Computed values

crystal; case; method; remark; result
wurtzite Al0.67Sc0.33N(0001) film sandwiched between two Pt(111) electrodes under short-circuit boundary conditions; 8 cation planes thick, ordered alloy with zigzag chains of the rarer cation, fcc Pt strained to fit the film, abrupt single-domain model, with Al in place of the metal of the electrode's first plane at its top interface, polarized toward the top interface, at the interface that the polarization points away from; r²SCAN+rVV10; "not checked against measurements; an electrode reconstructed"; "interfacial separation (outermost film cations to first electrode plane) 2.56 Å; buckling of the first electrode layer 0.40 Å; σ_Bader (electrode half next to the interface) 0.22 e/nm²; mean N Bader charge (outermost N sites of the film) -1.83 e; signed distance from the film's outermost cation plane to its outermost nitrogen atom (outward positive) 0.49 Å"
(001)-oriented polar orthorhombic Hf0.5Zr0.5O2 (space group Pca2_1) between short-circuited (110)-oriented molybdenum electrodes; 8 cation planes thick, ordered alloy, bcc Mo strained to fit the film, abrupt single-domain model, polarization counted from cubic fluorite, with Sr in place of all the outermost cations and 1 O removed for each outermost cation at its top interface, polarized away from the top interface, at the interface that the polarization points toward; r²SCAN+rVV10; "not checked against measurements; the film reconstructed here"; "interfacial separation (outermost film cations to first electrode plane) 2.59 Å; buckling of the first electrode layer 0.30 Å; σ_Bader (electrode half next to the interface) 0.58 e/nm²; mean O Bader charge (outermost O sites of the film) -1.26 e; signed distance from the film's outermost cation plane to its outermost oxygen atom (outward positive) 1.12 Å"